PBEsol on rescaled r²SCAN geometries (VASP) gives indium replacing silicon at the intrinsic stacking fault on the (111) plane in SiC (F-43m) (charge state -1, relative to its bulk site on the lower-energy side of the polar fault) (remark: not checked against measurements; uncertain by about 0.01 eV from the potential step across the fault) a site energy (0.3 Å from the fault's middle towards the cation face, in hexagonal stacking) of 0.057 eV and a site energy (2.2 Å from the fault's middle towards the anion face, in hexagonal stacking) of -0.038 eV.